DFT results

- Cs2Rb3TlF6 (C2/m): DFT (r2SCAN) b-axis hole effective mass 2.5 m0, hole eff. mass (2° from c) 16 m0
- C7H9N3S (P2_1/c): r2SCAN+rVV10 conduction-band effective mass along b 1.1 m0, effective mass of electrons at an angle of 5° to the crystallographic a axis 5.4 m0, electron effective mass at 5° from the normal to the ab plane 6.8 m0
- Ca2Ag3Au4 (Fmmm): DFT (r2SCAN) main component Vzz of the EFG tensor at Ca 1.09 ×10²¹ V/m², electric field gradient asymmetry η at the calcium nucleus 0.18, magnitude of the Ca quadrupole coupling constant 1.08 MHz, highest zero-field quadrupole resonance frequency of the Ca nuclei 0.231 MHz
- Cs3Al2Bi3 (P2_1/m): r2SCAN+rVV10 VB1–VB2 splitting 0.03 eV
- Y4Ga2O9 (Pbcn): DFT (r2SCAN) mean Bader basin volume V_Bader of Y 12.5 Å³, mean Bader basin volume V_Bader of Ga 7.8 Å³, mean Bader basin volume V_Bader of O 13.7 Å³
- YAg(SO4)2 (P2_1/m): r2SCAN shifted to the HSE06 gap photon energy at which the direct absorption coefficient reaches 1 μm⁻¹ 5.98 eV, computed onset–gap separation (E_onset − E_gap) 0.93 eV, photon energy at which the direct absorption coefficient reaches 10 μm⁻¹ 8.11 eV, direct absorption coefficient at 589 nm 0.00 per μm, maximum theoretical PV efficiency for a 0.5-micrometer-thick absorber (direct absorption only) 0.0 %
- SrIrCu2 (R-3m): DFT (r2SCAN) atomic volume 20.0 A^3/atom
- Rh2FeSn (Fm-3m): DFT (r2SCAN) average partial charge on rhodium by Bader partitioning -0.70 e, average partial charge on iron by Bader partitioning 0.71 e, average partial charge on tin by Bader partitioning 0.69 e
- SrNi2Ga3 (Cmcm): DFT (r2SCAN) average partial charge on strontium by Bader partitioning 1.31 e, average partial charge on nickel by Bader partitioning -0.47 e, average partial charge on gallium by Bader partitioning -0.12 e
- ScZr2In (Cmcm): DFT (r2SCAN) plasma energy 2.23 eV, root mean square (RMS) electron velocity on the Fermi surface 2.49 ×10⁵ m/s, resistivity–mean free path product (ρλ) 26.6 ×10⁻¹⁶ Ω m², lowest Drude plasma frequency 1.94 eV, Drude plasma energy (maximum over directions) 2.48 eV, resistivity × MFP along the best axis 23.1 ×10⁻¹⁶ Ω m²
- Sr2CaMoO6 (Fm-3m): DFT (r2SCAN) mean Bader basin volume V_Bader of Sr 17.8 Å³, mean Bader basin volume V_Bader of Ca 10.2 Å³, mean Bader basin volume V_Bader of Mo 8.1 Å³, mean Bader basin volume V_Bader of O 14.4 Å³
- Sc8FeGa3 (P6_3mc): DFT (r2SCAN) C11 129 GPa, C12 55.8 GPa, C13 44.0 GPa, C33 96.8 GPa, C44 50.3 GPa
- Y2Zn5In (Cmcm): DFT (r2SCAN) enthalpy of formation -0.43 eV/atom
- BaCaGe (Pnma): DFT (r2SCAN) shear modulus G 19.7 GPa, elastic modulus (E) 49.2 GPa, Poisson coefficient 0.25, calculated density 4.15 g/cm³, bulk modulus (K) 32.3 GPa, universal anisotropy index A^U 0.40
- BiAlTeO6 (P-31c): DFT (r2SCAN) 5s orbital population per Te atom (occupied states) 0.7, Te 5s-band center vs. VBM (occupied states) -10.00 eV, 5p orbital population per Te atom (occupied states) 1.3, Te 5p-band center vs. VBM (occupied states) -5.96 eV, 2p orbital population per O atom (occupied states) 5.1, O 2p-band center vs. VBM (occupied states) -3.21 eV
- La4COS2 (P2/m): hybrid DFT (HSE06) computed bandgap energy 0.00 eV